1. Y4AuSe2S (space group P2/m): r²SCAN ε2 at 0.5 eV excluding the intraband (Drude) term 37, ε2 at 0.75 eV excluding the intraband (Drude) term 32, ε2 at 1 eV excluding the intraband (Drude) term 22, ε2 at 1.25 eV excluding the intraband (Drude) term 14, ε2 at 1.5 eV excluding the intraband (Drude) term 12, ε2 at 2 eV excluding the intraband (Drude) term 8.2
2. Ce2Tc3Cu (space group C2/m): r²SCAN reflectance at 450 nm 64 %, reflectance at 550 nm 63 %, reflectance at 633 nm 65 %, reflectance at 650 nm 65 %